Calculated properties

[r2SCAN+SOC] S5Se3Sn3W [Cm, No. 8], bismuth atom occupying a sulfur lattice site (site 1 of 3), 1 out of 10 (remark: doubtful: it includes the strain energy of another functional's geometry): substitutional energy = 1.00 eV
[PET-OMat-S (machine-learned potential)] CoPtZr4 [I422, No. 97]: B_0 = 124 GPa
[r2SCAN+SOC] CInZr3 [C2/m, No. 12], (100) face, t_film = 9.7 Å: electron work function = 3.68 eV
[r2SCAN+D3(BJ)] BaIr2Sn2 [Fddd, No. 70], (010) face, t_film = 5.8 Å: electron work function = 3.74 eV
[PBEsol+DMFT] LaRhPtAl2 [P4/nmm], (100) surface, 8.7 Å film: largest paramagnetic-state d-shell local moment at long times = 0.054 μB, instantaneous d-shell moment (maximum over sites) = 1.136 μB, quasi-particle mass in units of the bare band mass = 1.025
[MACE-MPA-0 (machine-learned potential)] Bi3NiPt [P2_1/m, No. 11]: B_0 = 58 GPa
[r2SCAN] EuFSbZn [P4/nmm, No. 129], (101) face, t_film = 7.7 Å: maximum local spin moment = 6.574 μB
[GFN1-xTB (tight binding)] Ge8SiSn [Cm, No. 8]: isotropic shear modulus μ (Hill approximation) = 32.52 GPa, VRH Young's modulus = 84.51 GPa, largest normal-mode wavenumber at the simulation cell's Brillouin-zone center = 320.9 cm⁻¹, energy of mixing ΔE_mix (reference states: Ge4Si and Ge4Sn, both in space group C2/m) = 2.898 meV atom⁻¹, ν (Hill average) = 0.299, Vickers hardness predicted by an empirical model = 4.911 GPa